Simulation summary

crystal & system & theory & remark & core-electron binding energy shift ΔCEBE of Ga 2p from the Ga mean in the defect-free film [eV] \\
\hline
reduced-density amorphous InGaZnO₄ (ρ = 5.53 g cm⁻³) & Ga atom (neighbours O at 1.83, 1.91 and 1.95 Å; H at 1.54 Å; nearest metal Ga at 2.68 Å; 1.54 Å from the defect) at interstitial H (charge -1; as H on metal; nearest metals Ga at 1.5 Å, Ga at 2.5 Å, Ga at 2.6 Å, Zn at 3.2 Å and Ga at 3.4 Å) & r2SCAN ΔSCF & not checked against measurements; a learned potential made the glass; usually not the lowest form at this charge; includes a lasting rearrangement of the glass; without the cell's charged background, about 0.2 eV higher per unit of positive charge & 0.19 \\